Simulation summary

N replacing O (N_O) (4-fold site) in LiScSi2O6 (C2/c, #15) (site fraction 1/24) was studied in r2SCAN0 (remark: doubtful), where its computed largest gap near EF equals 4.337 eV.
Within hybrid DFT (HSE06), a neutral Zn vacancy defect (Vac_Zn) (site 2 of 2) in Mg3Cd3Zn2S8 (P-4, #81) (32-atom simulation cell) (remark: doubtful: the cell, or its vacuum, may be too small for this result) is found to have a computed largest gap near EF of 1.629 eV and a computed energy gap between occupied and unoccupied states of 1.147 eV.